formula, space group, system, method, Seebeck coefficient α for a doping density of 1e+18/cm³ at 600 K [μV/K], Seebeck coefficient α for a doping density of 1e+19/cm³ at 600 K [μV/K], Seebeck coefficient α for a doping density of 1e+20/cm³ at 600 K [μV/K], Seebeck coefficient α for a doping density of 1e+21/cm³ at 600 K [μV/K]
tetragonal germanium(IV) sulfide, I-42d, electrons, r2SCAN with spin–orbit coupling, -680, -482, -288, -131